Calculated properties

formula, symmetry, case, theory, DOS within ~0.4 eV of E_F [states/eV per atom]
Sn6GeSi5, Pm, "Sb substituting for Sn (site 3 of 6), 1 in 12", LDA, 0.204